{"compound": "VZnO₃", "space_group": "Cmcm", "method": "BEEF-vdW", "largest spin moment on one atom [μB]": 0.997}
{"compound": "Ga4N3P", "space_group": "Pm", "system": "C substituting for N (site 3 of 3), 1 in 12", "method": "r²SCAN", "computed gap between filled and empty levels [eV]": 0.000}
{"compound": "In₃Au₆Sb₂ (010) surface", "space_group": "P2₁/c", "system": "11.3 Å film", "method": "PBEsol", "remark": "doubtful", "density of states within about 0.2 eV of the Fermi level [states/eV per atom]": 0.309}
{"compound": "MoW₆", "space_group": "I4/mmm", "method": "SevenNet-l3i5 (machine-learned potential)", "shear modulus (Hill average) [GPa]": 84.93, "Young's modulus (Hill average) [GPa]": 233.7, "elastic constant C11 [GPa]": 437.6, "elastic constant C12 [GPa]": 251.8, "elastic constant C13 [GPa]": 252.4, "elastic constant C33 [GPa]": 437.4}
{"compound": "hexagonal BiK₃ (0001) surface", "space_group": "P6₃/mmc", "system": "21.7 Å film", "method": "PBEsol", "ionization potential [eV]": 2.4}
{"compound": "GaAl5", "space_group": "P-6m2", "system": "In substituting for Ga, 1 in 4", "method": "r2SCAN+D3(BJ)", "density of states within about 0.4 eV of the Fermi level [states/eV per atom]": 0.348}
{"compound": "Zn₇Pd₂Sc₃", "space_group": "C2/m", "system": "neutral scandium on the zinc site (site 2 of 3), 36-atom cell", "method": "PBEsol", "density of states within about 0.4 eV of the Fermi level [states/eV per atom]": 0.752}
{"compound": "stannite-type SnCdCu₂Se₄", "system": "selenium-site phosphorus, 1 in 16", "method": "r2SCAN+D3(BJ)", "remark": "doubtful: it includes the strain energy of another functional's geometry", "substitution energy [eV]": 1.0}
{"compound": "MoZnF₆", "space_group": "C2/m", "system": "nanosheet, 1 layer", "method": "r²SCAN", "largest spin moment on one atom [μB]": 1.260}
{"compound": "Ga₂Au₂Y", "space_group": "I4/mmm", "system": "neutral yttrium on the gallium site, 25-atom cell, from the pure elements", "method": "r²SCAN", "defect formation energy [eV]": 0.1}
{"compound": "SnCuAuAg", "system": "thin (010)-oriented layer, about 9 Å thick (on the ordered crystal's own axes), with Ni for the outermost Ag", "method": "HSE06", "computed band gap [eV]": 0.0}
{"compound": "CaSrBa₂Te₄", "space_group": "P2/m", "method": "MN15", "computed widest gap near the Fermi level [eV]": 3.312, "computed gap between filled and empty levels [eV]": 3.312}
{"compound": "Ni₂NbSi₂ (100) surface", "space_group": "I4/mmm", "system": "3.6 Å film", "method": "PBEsol", "density of states within about 0.2 eV of the Fermi level [states/eV per atom]": 1.036}
{"compound": "Sr4Sb2N", "system": "(100) film, about 10 Å thick (on the ordered crystal's own axes), with P for the outermost Sb", "method": "HSEsol+SOC", "work function [eV]": 3.3}
{"compound": "MoTa₄", "system": "thin (100)-oriented layer, about 11 Å thick ({210} on the underlying cubic axes), with Ni for the outermost Ta", "method": "HSE06", "work function [eV]": 4.4}
{"compound": "BiMg₂Rb₂As", "space_group": "Imma", "method": "SCAN+rVV10", "computed band gap [eV]": 0.9}
{"compound": "WTa₄Se₁₀", "space_group": "Cm", "method": "LDA", "density of states within about 0.4 eV of the Fermi level [states/eV per atom]": 0.480}
{"compound": "Nb₅TaB₈", "space_group": "C2", "method": "HSE03+SOC", "remark": "doubtful: it includes the strain energy of another functional's geometry", "energy of mixing from Ta3B4 and Nb3B4 in the Immm structure [meV/atom]": -4.026}
{"compound": "6R-TaSe₂", "space_group": "R3m", "system": "selenium-site chlorine (site 2 of 4), 1 in 16", "method": "r2SCAN+D3(BJ)", "lattice constant a [Å]": 3.450, "lattice constant c [Å]": 38.13, "mean distance from the doped site to its 3 nearest neighbours [Å]": 2.607, "change in volume per atom [%]": -0.187}
{"compound": "CdPb₅S₆ (010) surface", "space_group": "C2/m", "system": "6.2 Å film", "method": "HSE06", "computed smallest direct gap [eV]": 0.704}
{"compound": "Mo2SSe2Te", "system": "sheet", "method": "HSE06", "remark": "doubtful", "electron affinity [eV]": 3.5}
{"compound": "Pt₁₄HfMg", "space_group": "P4/mmm", "system": "neutral boron interstitial, 32-atom cell", "method": "MS-PBEl", "density of states within about 0.4 eV of the Fermi level [states/eV per atom]": 0.963}
{"compound": "Ti2W2C3", "space_group": "C2/m", "system": "(110) surface, 8.7 Å film", "method": "HSE06", "work function [eV]": 3.2}
{"compound": "In₃Pd₂", "space_group": "P3̄m1", "system": "indium-site thallium (11-fold site), 1 in 27", "method": "r²SCAN", "mean distance from the doped site to its 11 nearest neighbours [Å]": 3.061, "change in volume per atom [%]": 0.351}